| crystal | symmetry | system | theory | superconducting temperature by isotropic Eliashberg theory [K] |
|---|---|---|---|---|
| Ti5ON4 | No. 166 | spin-orbit: if heavy | isotropic Eliashberg theory in r2SCAN | 24.0 |